| Formula | Space group | Theory | Result |
|---|---|---|---|
| Ru6PtNi2 | P-3m1 | LDA | calculated band gap 0.0 eV |
| LaIrGaSi | Cmcm | PBEsol | elastic Debye temperature 242.0 K |